Computed values

formula  space group  system  functional  remark  result
cubic Ti3Ag  Pm-3m  -  DFT (r2SCAN)  -  N(EF) 2.129 states/eV per atom; average Fermi velocity 1.422 10⁵ m/s; Voigt–Reuss–Hill shear modulus 11.64 GPa; modulus of elasticity (Hill average) 33.83 GPa; elastic stiffness coefficient c11 155.4 GPa; elastic stiffness coefficient c12 104.5 GPa
monoclinic AuSbS2  C2/m  at 4 gigapascals  DFT (LDA)  -  N(EF) 0.240 states/eV per atom
cubic Mo3Ag  Pm-3n  -  DFT (LDA)  -  N(EF) 0.672 states/eV per atom
monoclinic FeNbSe4  Cm  +0.5% biaxial strain parallel to (100)  PBE+rVV10L  -  N(EF) 0.326 states/eV per atom
hexagonal WSbI  P-6m2  -  DFT (r2SCAN)  -  N(EF) 0.861 states/eV per atom
trigonal MnWSb2  P-3m1  lattice parameters set to VWSb2 values  LAK  -  N(EF) 0.323 states/eV per atom; largest single-site spin moment (m_max) 3.809 μB
tetragonal Cs2CrCl4  I4/mmm  -  DFT (PBEsol)  -  N(EF) 0.122 states/eV per atom; spin polarisation near the Fermi level 100 %; largest single-site spin moment (m_max) 3.414 μB
MoP  P63/mmc  -  DFT (PBEsol)  -  N(EF) 0.436 states/eV per atom; average Fermi velocity 5.987 10⁵ m/s
NbC  Fm-3m  on the lattice of ZrC  PBEsol+SOC  -  N(EF) 0.432 states/eV per atom; average Fermi velocity 7.039 10⁵ m/s
trigonal Mn2AsBr  P3m1  at 4 gigapascals  rVV10  -  N(EF) 0.656 states/eV per atom; average Fermi velocity 1.825 10⁵ m/s; largest single-site spin moment (m_max) 3.062 μB
ordered ZrSe1.5Te0.5  -  2D sheet, lattice parameters set to W2Se3Te values  DFT (PBEsol)  -  N(EF) 0.594 states/eV per atom
NbMoSe3S  P3m1  +3% biaxial strain in the (0001) plane, other dimensions held  rev-vdW-DF2  -  N(EF) 0.568 states/eV per atom; strain energy 23.91 meV per atom; average in-plane normal stress (+ tensile, − compressive) 5.700 GPa
BiVO4  P-4m2  at 5 GPa  WC  -  N(EF) 0.389 states/eV per atom
tetragonal La2TiGaO6  P4/mmm  at 5 gigapascals  r²SCAN+D3(BJ)-ATM  doubtful  N(EF) 0.272 states/eV per atom; spin polarisation near the Fermi level 67.90 %
TaGeSi  I4mm  +2% uniaxial strain along [110]  DFT (r2SCAN)  -  N(EF) 0.267 states/eV per atom; average Fermi velocity 8.341 10⁵ m/s; strain energy 7.016 meV per atom; σ (uniaxial, tension positive) 7.164 GPa
hexagonal ordered Hf0.5Zr0.5N  P-6m2  -  DFT (PBE)  doubtful  N(EF) 0.287 states/eV per atom; average Fermi velocity 4.609 10⁵ m/s
TaSiC2  P63mc  at 3 GPa  DFT (r2SCAN)  -  N(EF) 0.329 states/eV per atom
4H-Cu  P63/mmc  +1.5% uniaxial strain along [11-20]  DFT (LDA)  -  N(EF) 0.306 states/eV per atom; average Fermi velocity 9.804 10⁵ m/s; strain energy 0.951 meV per atom; σ (uniaxial, tension positive) 2.137 GPa
rock-salt TiN  Fm-3m  -  DFT (PBE)  -  N(EF) 0.399 states/eV per atom; average Fermi velocity 7.462 10⁵ m/s
hexagonal YGa2  P6/mmm  -  BLYP  -  N(EF) 0.417 states/eV per atom; average Fermi velocity 5.985 10⁵ m/s
tetragonal Sr2ZrVO6  P4/mmm  -  optB86b-vdW+U  -  N(EF) 0.170 states/eV per atom; spin polarisation near the Fermi level 100 %; largest single-site spin moment (m_max) 1.053 μB
rhombohedral ScNbC2  R-3m  -0.5% biaxial strain parallel to (0001)  vdW-DF-C09  -  N(EF) 0.159 states/eV per atom; average Fermi velocity 5.556 10⁵ m/s
beta-NiMn  -  at 16 gigapascals  DFT (PBEsol)  -  N(EF) 0.838 states/eV per atom; average Fermi velocity 3.449 10⁵ m/s; spin polarisation near the Fermi level -62.94 %; largest single-site spin moment (m_max) 3.321 μB
Fe2Co3Ni  Cm  +1.5% biaxial strain in the (100) plane  DFT (PBE)  -  N(EF) 0.926 states/eV per atom; spin polarisation near the Fermi level -66.91 %; largest single-site spin moment (m_max) 2.656 μB; average in-plane normal stress (+ tensile, − compressive) 4.455 GPa